Formula & Symmetry & System & Method & Remark & Result \\
\hline
tantalum hemicarbide (Ta₂C) & #60 & - & r2SCAN meta-GGA & without LO-TO splitting & ω_max(Γ) 720 cm-1 \\
triplite manganese(II) phosphate fluoride & - & - & r2SCAN+U & - & per-axis rms displacement of Mn atoms from equilibrium at 0 K 0.046 angstrom; per-axis rms displacement of P atoms from equilibrium at 0 K 0.040 angstrom; per-axis rms displacement of O atoms from equilibrium at 0 K 0.059 angstrom; per-axis rms displacement of F atoms from equilibrium at 0 K 0.070 angstrom \\
La2BiInO7 & Imma & at 600 K & r2SCAN meta-GGA & - & lattice thermal conductivity κL in the a direction 2.4 W/(m·K); b-direction phonon thermal conductivity kph 2.9 W/(m·K); κ_lat (c axis) 2.5 W/(m·K) \\
Ag₂CdSiS₄ & #31 & n-type conduction & HSE06 with spin–orbit coupling & - & Seebeck coefficient at 300 K and a carrier concentration of 1e+18 cm⁻³ -305 uV/K; Seebeck coefficient at 300 K and a carrier concentration of 1e+19 cm⁻³ -130 uV/K; Seebeck coefficient at 300 K and a carrier concentration of 1e+20 cm⁻³ -35 uV/K \\
YAsS₃ & #40 & T/K = 600 & r2SCAN+rVV10 & - & lattice thermal conductivity κL of an individual 100 nm crystallite along the a axis 0.79 W/(m·K); single-grain lattice thermal conductivity κl (b axis, 100 nm grain) 0.71 W/(m·K); c-axis lattice thermal conductivity of a single 100 nm grain 0.53 W/(m·K) \\
Nb₂Co₂GaSb & #122 & T/K = 600 & r2SCAN meta-GGA & - & frequency below which phonons contribute 50% of κL 89 cm-1; frequency below which phonons contribute 90% of κL 189 cm-1 \\
InAlSe3 & Cmc21 & - & r2SCAN and r2SCAN+rVV10 & signs depend on the cell's orientation & linear electro-optic coefficient r23 -3.66 pm/V; linear electro-optic coefficient r33 -1.44 pm/V; linear electro-optic coefficient r13 -1.13 pm/V; linear electro-optic coefficient r42 -1.02 pm/V; linear electro-optic coefficient r51 0.21 pm/V \\
Na₃CrCl₆ & #163 & - & r2SCAN+U and HSE06 & - & static dielectric constant ε0 5.2 \\